DFT results

harmonic transition-state theory on rev-vdW-DF2 gives Mo(C6H6)2* → Mo(C6H6)* + C6H6* on NH-precovered Mo(110) (4.6 NH/nm²) (A = 1.75 nm²) (remark: this method missed its lab check on clean surfaces' barriers; any barrier to entering the layer is left out; the saddle is mainly another motion than the bond's breaking; may be too fast, as any rise to the separated fragments isn't counted) a log10 of the reaction probability per collision from the gas (300 °C, if the layer doesn't block it) of -0.7. harmonic transition-state theory on RPBE//rev-vdW-DF2 predicts that the dissociation of adsorbed CH3CH2I into adsorbed C2H5 and I on the Ru(0001) surface precovered with 1.9 MeCp ligands per nm² (A = 1.59 nm²) (remark: any barrier to entering the layer is left out; further bonds break past the saddle) has a log10 of the reaction probability per collision from the gas (300 °C, if the layer doesn't block it) of -4.1. harmonic transition-state theory on RPBE//rev-vdW-DF2 gives the surface reaction CH3CH2OH_ads → CH3CH2O_ads + H_ads on Ir(111) with 2.9 × 10¹⁴ cm⁻² of preadsorbed CH2CHCH2 (A = 1.03 nm²) (remark: any barrier to entering the layer is left out) a log10 of the reaction probability per collision from the gas (300 °C, if the layer doesn't block it) of -16.7. harmonic transition-state theory on r²SCAN+rVV10//rev-vdW-DF2 predicts that the reaction Rh(hfac)(CO)2* → Rh(CO)2* + hfac* on Rh(111) precovered with 10.2 Si per nm² (1.57 nm² cell, hfac: hexafluoroacetylacetonate) (remark: the same calculation in rev-vdW-DF2 missed its lab check on clean surfaces' barriers; the slab's lower magnetic state isn't used; may be too fast, as any rise to the separated fragments isn't counted) has a log10 of the reaction probability per collision from the gas (300 °C) of 0.0. harmonic transition-state theory on rev-vdW-DF2 gives SiHCl3* dissociating to SiCl3* + H* on Ni/Si-terminated NiSi(111) at 1.9 Me-amd/nm² (1.54 nm² cell, Me-amd: N,N'-dimethylacetamidinate) (remark: this method missed its lab check on clean surfaces' barriers; the layer rearranges into a higher form than its reference, and a lower one may exist; the search may have missed a lower arrangement of the layer; any barrier to entering the layer is left out; may be too fast, as any rise to the separated fragments isn't counted) a log10 of the reaction probability per collision from the gas (300 °C, if the layer doesn't block it) of -3.3. harmonic transition-state theory on RPBE//rev-vdW-DF2 predicts that the reaction TiCpCl3* → TiCpCl2* + Cl* on Al-terminated Al3Ti(110) precovered with 7.1 CH3 per nm² (A = 1.4 nm²) (remark: the layer has a lower arrangement that the search missed; the saddle has no imaginary mode on a rigid slab; the program warned about an electronic state; the search may have missed a lower arrangement of the layer; the layer is metastable; may be too fast, as any rise to the separated fragments isn't counted) has a log10 of the reaction probability per collision from the gas (300 °C, if the layer doesn't block it) of -20.1. harmonic transition-state theory on optB88-vdW//rev-vdW-DF2 predicts that SiH4* → SiH3* + H* on Cl-precovered, Si-terminated NbSi2(10-12) (9.1 Cl/nm²) (A = 1.53 nm²) (remark: the same calculation in rev-vdW-DF2 missed its lab check on clean surfaces' barriers; the layer has a lower arrangement that the search missed; the surface itself rearranges; the layer rearranges into a higher form than its reference, and a lower one may exist; the search may have missed a lower arrangement of the layer; may include a further rebuilding of the surface; the barrier may be far too high, as the top wasn't joined to the reactant; any barrier to entering the layer is left out; no saddle, as the path falls straight to the products) has a log10 of the reaction probability per collision from the gas (300 °C, if the layer doesn't block it) of -6.8. harmonic transition-state theory on RPBE//rev-vdW-DF2 gives the reaction Al(CH3CH(CH2)CH3)3* → Al(CH3CH(CH2)CH3)2* + CH3CH(CH2)CH3* on Al/Sc-terminated Al3Sc(111) precovered with 6.9 Cl per nm² (2.03 nm² cell) (remark: the layer rearranges into a higher form than its reference, and a lower one may exist; any barrier to entering the layer is left out; may be too fast, as any rise to the separated fragments isn't counted) a log10 of the reaction probability per collision from the gas (300 °C, if the layer doesn't block it) of -22.4.